With GGA-PBEsol, we obtain for Fe3Ni5 (No. 6) an average first-shell bond length around the Ni site of 2.538 angstrom.

With GGA-PBE, we obtain for ScRuNi2O6 (R3) (on the lattice of ScRuFe2O6) (remark: doubtful: the result may have an error that comes from the set-up or the analysis) an average first-shell bond length around the Ni site of 2.051 angstrom.

Calculations on Fe3Ni3Se4 (No. 8) with GGA-PBEsol yield an average first-shell bond length around the Ni site of 2.454 angstrom.

Calculations on InNi2BiSb2 (No. 160) (in the InAu2BiSb2 lattice) with GGA-PBE (remark: doubtful: the result may have an error that comes from the set-up or the analysis) yield an average first-shell bond length around the Ni site of 2.898 angstrom.